compound	case	method	remark	interlayer binding energy [meV/Å²]	peak interlayer shear stress [MPa]
α-In2Se3 homobilayer (both tetrahedrally coordinated sides at the outer surfaces) switching from AbBcA BaCcB to AbBcA CbAaC by interlayer sliding	+1% equibiaxial strain, bottom-up stacking notation, uppercase anions	optB86b-vdW	not checked against measurements; sensitive to the choice of valence shells	20.22	378